Simulation summary

crystal	system	method	remark	harmonic vibrational frequency [cm-1]
hafnon (hafnium silicate)	B on the Si site neighboring a vacant O site, charge +1, Cs symmetry, local vibrational mode: the 2nd highest of 3	PBEsol at r²SCAN's lattice	its lab check passed, but had no case like this; may lie within the host's longitudinal optical band	1153